With MS1, we obtain for inverse spinel nickel aluminate (Imma, No. 74) a largest spin moment on one atom of 1.668 μB.
Calculations on YSeO3F (P21/m) with r2SCAN yield a formation energy of -2.62 eV per atom.
Calculations on a Vac_{Co}^0 center in CoAl3 (P42/mnm, No. 136) (supercell size: 32 atoms, chemical potential limit: Al-rich) with LDA (remark: doubtful: it includes the strain energy of another functional's geometry) yield a formation energy of 0.57 eV.
Calculations on the (110) surface of KVCl6 (F-43m) (6.8 Å film) with LDA (remark: doubtful: it includes the strain energy of another functional's geometry) yield a surface energy of 0.09 J/m².
With vdW-DF-cx, we obtain for Cs3MnI5 (I4/mcm, No. 140) a calculated widest gap near the Fermi level of 2.173 eV and a calculated gap between filled and empty levels of 2.173 eV.
With GAM, we obtain for a P_{Ge} center in Zr3GeO8 (I-42m, No. 121) (1 out of 4) a net spin moment of the cell of 0.999 μB and a largest spin moment on one atom of 0.318 μB.
With PET-MAD-S 1.6 (machine-learned potential), we obtain for the (001) facet of BaHfSe3 (Cmcm, No. 63) (10.4 Å thick layer) a surface energy of 0.42 J/m².
With PBEsol+DMFT, we obtain for the (11-20) facet of MgCuS2 (P3m1, No. 156) (7.6 Å thick layer) a largest lasting moment of a d shell in the paramagnet of 0.049 μB, a largest instantaneous moment of a d shell of 0.534 μB and a mass enhancement of the quasiparticles of 1.042.
With r²SCAN+SOC, we obtain for a Va_{N}^0 center (site 3 of 4) in Nb3VN4 (P3m1, No. 156) (32-atom supercell, referenced to the pure elements) a formation energy of 2.62 eV.
With r²SCAN+D3(BJ), we obtain for a neutral Sn-on-Hf antisite (next to 3 S and 3 Se) in Hf2SnS4Se2 (P3m1) (36-atom cell, from the pure elements) a formation energy of 4.13 eV.
Calculations on GaAl2C (P63/mmc, No. 194) with HSE06 yield a calculated band gap of 0.00 eV.
Calculations on Ca2Bi2Te3SeBr2 (Cm) with PET-OMat-S+D3(BJ) (machine-learned potential) yield a highest zone-centre vibration of the computed cell of 209.7 cm⁻¹ and an energy of mixing from CaBiSe2Br and CaBiTe2Br in the C2/m structure of 2.311 meV/atom.